Sr2Mg(BO3)2 (space group C2/m) | a search for surface states (r2SCAN) | computed intrusion of filled surface bands into the bulk gap: 0.19 eV
LiCsCl2 (space group P4/nmm), face: (0 0 1) | a search for surface states (r2SCAN) | computed intrusion of filled surface bands into the bulk gap: 0.01 eV
MgSr2BaSi2O8 (space group P-3m1) | a search for surface states (r2SCAN) (remark: may differ on a face or cut of like energy) | computed intrusion of filled surface bands into the bulk gap: 0.31 eV
BaSiN2 (space group Cmce) | a search for surface states (r2SCAN) | computed intrusion of filled surface bands into the bulk gap: 0.00 eV